Simulation summary

| formula | space group | system | functional | remark | result |
|---|---|---|---|---|---|
| Ge3Si | P-4m2 | +1% uniaxial strain along [001] | r2SCAN meta-GGA | without LO-TO splitting | highest phonon wavenumber at q = 0 (without LO–TO splitting) 403 1/cm |
| ReSSe | - | two-dimensional (2D) nanosheet | r2SCAN meta-GGA | doubtful | WF 4.38 eV |